Simulation summary

Compound	Method	Remark	Log10 of the forward rate constant in s⁻¹ (200 °C)	Log10 of the forward rate constant in s⁻¹ (300 °C)	Log10 of the forward rate constant in s⁻¹ (400 °C)
the reaction AlH(Cp)* → Al(Cp)* + H* on Al/Co-terminated CoAl(110)	harmonic transition-state theory on r2SCAN+rVV10//rev-vdW-DF2	the same calculation in rev-vdW-DF2 missed its lab check on barriers; an adsorbate's ring lies on the surface, and has nearly left its metal; the slab's lower magnetic state isn't used	12.8	12.8	12.8